Simulation summary

Within BEEF-vdW on rev-vdW-DF2 geometries, an ordered monolayer of the thiol C12H23F3S (R-SH → RS* + H*, R = 12,12,12-trifluorododecyl, H* on a surface anion) on WO3(001) (monoclinic, clean surface) (remark: this kind of calculation missed its lab check; at one density or more, protons moved, so the layer isn't quite the equation's product) is found to have a packing density with the lowest energy per molecule (out of 1.84 and 3.69) of 3.69 molecules/nm². Within r2SCAN+rVV10 on rev-vdW-DF2 geometries, an ordered monolayer of the carboxylic acid C9H18O2 (R-COOH → RCOO* + H*, R = octyl, H* on a surface anion) on HfO2(001) (monoclinic, clean surface) (remark: this kind of calculation missed its lab check; at one density or more, includes a rearrangement of the surface) is found to have a packing density with the lowest energy per molecule (out of 2.53 and 3.79) of 2.53 molecules/nm². Within rev-vdW-DF2, an ordered monolayer of the thiol C11H24OS (R-SH → RS* + H*, R = 11-hydroxyundecyl, H* on a surface anion) on uncoated Cu2O(111) substrate (remark: this kind of calculation missed its lab check; a non-stoichiometric surface may be more stable; at one density or more, the molecules pull a cation off the surface, and may etch it; at one density or more, includes a rearrangement of the surface) is found to have a packing density with the lowest energy per molecule (out of 3.23 and 4.84) of 4.84 molecules/nm². Within BEEF-vdW on rev-vdW-DF2 geometries, an ordered monolayer of the alkene C20H40 (Si-H* + R-CH=CH2 → Si-CH2CH2R*, R = octadecyl) on Si(111), with one H on each top Si atom (remark: this kind of calculation missed its lab check) is found to have a packing density with the lowest energy per molecule (out of 3.13, 3.91 and 5.21) of 3.13 molecules/nm².